Simulation summary

the reaction NbF4* → NbF3* + F* on Si-terminated NbSi2(10-12)
functional: rev-vdW-DF2
remark: the surface itself rearranges
Nb–F distance in the transition state, breaking bond: 3.55 Å
TS imaginary mode frequency with a frozen slab (absolute value): 106 cm⁻¹
net charge on the adsorbate at the saddle point (Bader partitioning): -0.82 e
E_ZPE(TS) − E_ZPE(IS): -0.02 eV